{"formula": "SrCu4Ge3", "sg": "P4/mmm", "case": "on the lattice of SrAg4Ge3", "xc": "r2SCAN", "mean NN distance [angstrom]": 2.693, "avg. NN distance at the Cu site (4 neighbors) [angstrom]": 2.594}
{"formula": "Sr3Sc2ZrO9", "sg": "P-3m1", "case": "in the Ba3Sc2ZrO9 lattice", "xc": "r2SCAN", "mean NN distance [angstrom]": 2.255, "avg. NN distance at the Sr site (12 neighbors) [angstrom]": 2.967}
{"formula": "LaKSeTe", "sg": "R3m", "case": "in the LaTlSeTe lattice", "xc": "HSE06", "mean NN distance [angstrom]": 3.179, "avg. NN distance at the K site (6 neighbors) [angstrom]": 3.460}
{"formula": "NaCaScF6", "sg": "P3", "case": "in the NaCaYF6 lattice", "xc": "HSE06", "mean NN distance [angstrom]": 2.205, "avg. NN distance at the Sc site (9 neighbors) [angstrom]": 2.268}
{"formula": "Re3Fe", "sg": "P63/mmc", "case": "in the Mn3Fe lattice", "xc": "PBEsol", "mean NN distance [angstrom]": 2.403, "avg. NN distance at the Re site (12 neighbors) [angstrom]": 2.434}
{"formula": "Ni2In3", "sg": "P-3m1", "case": "+1.5% [11-20] uniaxial strain, lateral dimensions fixed", "xc": "r2SCAN", "mean NN distance [angstrom]": 2.632, "shortest Ni–neighbor distance in the first coordination shell [angstrom]": 2.629, "maximum first-shell Ni–neighbour separation r_max [angstrom]": 2.972}
{"formula": "Mn2SbBi", "sg": "R-3m", "case": "in the Sc2SbBi lattice", "xc": "r2SCAN", "mean NN distance [angstrom]": 2.943, "avg. NN distance at the Mn site (6 neighbors) [angstrom]": 2.974}
{"formula": "BaCu2SiSe4", "sg": "I222", "case": "+1.6% [100] uniaxial strain, lateral dimensions fixed", "xc": "HSE06", "mean NN distance [angstrom]": 2.439, "shortest Ba–neighbor distance in the first coordination shell [angstrom]": 3.394, "maximum first-shell Ba–neighbour separation r_max [angstrom]": 3.428}
{"formula": "In2Zn2O5", "sg": "P-3m1", "case": "on the lattice of Sc2Zn2O5", "xc": "rev-vdW-DF2", "mean NN distance [angstrom]": 2.117, "avg. NN distance at the In site (3 neighbors) [angstrom]": 2.044}
{"formula": "Ga2As2Se3Te3", "sg": "P2/m", "case": "in the Ga2Sb2Se3Te3 lattice", "xc": "r2SCAN+D3(BJ)", "mean NN distance [angstrom]": 2.673, "avg. NN distance at the As site (6 neighbors) [angstrom]": 2.802}
{"formula": "Fe3Ni5", "sg": "R-3m", "case": "under biaxial strain of +1.6% in the (0001) plane, other dimensions fixed", "xc": "PBEsol", "mean NN distance [angstrom]": 2.478, "shortest Ni–neighbor distance in the first coordination shell [angstrom]": 2.474, "maximum first-shell Ni–neighbour separation r_max [angstrom]": 2.507}
{"formula": "indium bismuthide", "sg": "P4/nmm", "case": "+2% [110] uniaxial strain, lateral dimensions fixed", "xc": "r2SCAN", "mean NN distance [angstrom]": 3.098, "shortest Bi–neighbor distance in the first coordination shell [angstrom]": 3.098, "maximum first-shell Bi–neighbour separation r_max [angstrom]": 3.098}
{"formula": "PdCo2Pt5Ni2", "sg": "P2/m", "case": "+2% [100] uniaxial strain, lateral dimensions fixed", "xc": "r2SCAN", "mean NN distance [angstrom]": 2.637, "shortest Ni–neighbor distance in the first coordination shell [angstrom]": 2.647, "maximum first-shell Ni–neighbour separation r_max [angstrom]": 2.790}
{"formula": "Pd8InSn2", "sg": "C2/m", "case": "in the Au8InSn2 lattice", "xc": "PBEsol", "mean NN distance [angstrom]": 2.766, "avg. NN distance at the Pd site (12 neighbors) [angstrom]": 2.995}
{"formula": "W3CrO12", "sg": "Cm", "case": "under biaxial strain of +3% in the (001) plane, other dimensions fixed", "xc": "r2SCAN", "mean NN distance [angstrom]": 1.754, "shortest W–neighbor distance in the first coordination shell [angstrom]": 1.748, "maximum first-shell W–neighbour separation r_max [angstrom]": 2.291}
{"formula": "BaPbGa4O8", "sg": "Pm", "case": "in the BaPbAl4O8 lattice", "xc": "r2SCAN", "mean NN distance [angstrom]": 1.909, "avg. NN distance at the Ga site (4 neighbors) [angstrom]": 1.831}
{"formula": "RhPt5", "sg": "P4/mmm", "case": "+4.5% biaxial strain in the (001) plane, other dimensions held", "xc": "r2SCAN", "mean NN distance [angstrom]": 2.824, "shortest Pt–neighbor distance in the first coordination shell [angstrom]": 2.785, "maximum first-shell Pt–neighbour separation r_max [angstrom]": 2.893}
{"formula": "Au8AgSn2", "sg": "C2/m", "case": "-1.5% [100] uniaxial strain, lateral dimensions fixed", "xc": "PBEsol", "mean NN distance [angstrom]": 2.863, "shortest Ag–neighbor distance in the first coordination shell [angstrom]": 2.868, "maximum first-shell Ag–neighbour separation r_max [angstrom]": 2.922}
{"formula": "Co6LiZnGa4", "sg": "I4/mmm", "case": "+1% biaxial strain in the (100) plane, other dimensions held", "xc": "r2SCAN", "mean NN distance [angstrom]": 2.434, "shortest Li–neighbor distance in the first coordination shell [angstrom]": 2.474, "maximum first-shell Li–neighbour separation r_max [angstrom]": 2.853}
{"formula": "Sc3HfCo4", "sg": "Pmmm", "case": "under biaxial strain of +1.5% in the (001) plane, other dimensions fixed", "xc": "PBEsol", "mean NN distance [angstrom]": 2.665, "shortest Hf–neighbor distance in the first coordination shell [angstrom]": 2.634, "maximum first-shell Hf–neighbour separation r_max [angstrom]": 2.713}
{"formula": "La2NiO4", "sg": "I4/mmm", "case": "+3.6% [100]/[001] shear strain", "xc": "r2SCAN", "remark": "not the ground state", "mean NN distance [angstrom]": 2.131, "shortest Ni–neighbor distance in the first coordination shell [angstrom]": 1.942, "maximum first-shell Ni–neighbour separation r_max [angstrom]": 1.943}
{"formula": "MoNiCu5", "sg": "Cm", "case": "in the CoNiCu5 lattice", "xc": "PBEsol", "mean NN distance [angstrom]": 2.432, "avg. NN distance at the Mo site (12 neighbors) [angstrom]": 2.550}
{"formula": "Sn4CdSe2Te3", "sg": "R3m", "case": "in the Pb4CdSe2Te3 lattice", "xc": "HSE06", "mean NN distance [angstrom]": 2.970, "avg. NN distance at the Sn site (6 neighbors) [angstrom]": 3.176}
{"formula": "Rb3SbF6", "sg": "R3", "case": "under biaxial strain of +2% in the (0001) plane, other dimensions fixed", "xc": "HSE06", "mean NN distance [angstrom]": 2.367, "shortest F–neighbor distance in the first coordination shell [angstrom]": 2.056, "maximum first-shell F–neighbour separation r_max [angstrom]": 2.343}